compound	symmetry	system	functional	angle between two O–Si bonds at the central oxygen atom [°]
diamond cubic Si	Fd-3m	Te on Si's site next to interstitial O, charge +1, Cs symmetry, atom: the defect's O, with 2 Si as neighbours	DFT (r2SCAN)	159
4H-SiC	P63mc	O in an interstitial position next to O on the C site (O_i–O_C), 4H polytype, charge 0, C1 but nearly Cs symmetry, atom: one of the defect's two O, with 2 Si as neighbours	DFT (r2SCAN)	160
beta-Si3N4	P63/m	O on the N site next to C on the Si site (ON–CSi), charge -2, C1 symmetry, atom: the defect's O, with 2 Si as neighbours	DFT (r2SCAN)	154